Ag2CuAl4 in R3m, under biaxial strain of -3% in the (0001) plane; EAM (force field) (remark: doubtful: it relaxed to a cell whose proportions differ from the given one's by over 8%); volume per atom 15.6 Å³/atom
ordered Mg0.5Hg0.5SiAs2 in Aem2; DFT (PBEsol); formation energy -0.11 eV/atom
Hf3PtS8 in P-3m1; r²SCAN+D3(BJ); formation energy -1.55 eV/atom
Ca3YPt4 in I4/mmm; hybrid DFT (HSE06); calculated bandgap energy 0.00 eV
CoNi4Al5 in P3m1, at 8 GPa; hybrid DFT (HSE06); calculated bandgap energy 0.00 eV
Pd5AuBi4 in Immm; BEEF-vdW; DOS near E_F (about ±0.2 eV) 0.485 states/eV per atom
TiBi2AlO6 in R3; DFT (r2SCAN); volume per atom 11.9 Å³/atom
Ga7N5P2 in R3m; GFN1-xTB (tight binding); volume per atom 15.9 Å³/atom
CaCu2Ga in R-3m; optB86b-vdW; DOS near E_F (about ±0.2 eV) 0.433 states/eV per atom; Fermi velocity averaged over the Fermi surface 7.167 10⁵ m/s
hexaiodobenzene (C6I6), -2.25% biaxial (001) strain at constant perpendicular cell length; DFT (LDA); electron effective mass 0.67 m₀
Ti2PBi in P63/mmc; PET-MAD-S 1.6 (machine-learned potential); formation energy -0.88 eV/atom
NaLi2IrH6 in P-3m1; DSH; calculated direct gap E_g,dir 6.196 eV
V3N in P-6m2, on the lattice of Mn3N; DFT (PBEsol); DOS near E_F (about ±0.2 eV) 1.127 states/eV per atom; Fermi velocity averaged over the Fermi surface 2.177 10⁵ m/s
CSe2 in P6_3/mmc; PET-OMat-S (machine-learned potential) (remark: doubtful: it includes the strain energy of another functional's geometry); formation energy 1.58 eV/atom
PbGe2S3 in P2_1/m; BLYP (remark: doubtful: it includes the strain energy of another functional's geometry); formation energy -0.21 eV/atom
SrIn2O4 in Ama2, +0.75% biaxial strain in the (001) plane; hybrid DFT (HSE06); calculated direct gap E_g,dir 2.827 eV [measured: unstrained SrIn2O4 (tunnel structure, Pnma): band gap 3.6 eV]